Simulation summary

With PBE+D3(BJ), we obtain for ordered SnSe0.25Te1.75 (Pm) a density of states within about 0.4 eV of the Fermi level of 0.437 states/eV per atom.
With DFT-PBEsol, we obtain for Li6CdIn5 (P3m1) (-0.8% (0001) biaxial strain) (remark: doubtful) a density of states within about 0.4 eV of the Fermi level of 0.142 states/eV per atom.
Calculations on Hf3NbS8 (I-42m) with DFT (LDA) (remark: doubtful) yield a density of states within about 0.4 eV of the Fermi level of 0.347 states/eV per atom.
With DFT-PBE, we obtain for pyrite-type PdS2 a density of states within about 0.4 eV of the Fermi level of 0.568 states/eV per atom.
With DFT-r2SCAN, we obtain for MnFe2CoNi8 (Pmm2) a density of states within about 0.4 eV of the Fermi level of 0.555 states/eV per atom, a spin polarisation near the Fermi level of -41.23 % and a largest spin moment on one atom of 3.613 μB.
With DFT-r2SCAN, we obtain for ordered Ta0.5Nb2.5CN2 (C2/m) (-1.6% (010) biaxial strain) a density of states within about 0.4 eV of the Fermi level of 0.331 states/eV per atom, an energy relative to the unstrained cell of 10.86 meV/atom and a mean in-plane stress, positive in tension of -9.940 GPa.
With PBE+U, we obtain for TaNbO4 (P-421m) a density of states within about 0.4 eV of the Fermi level of 0.443 states/eV per atom.
With DFT-r2SCAN, we obtain for PbSiGe2 (P-4m2) (P-4m2 order) a density of states within about 0.4 eV of the Fermi level of 0.090 states/eV per atom.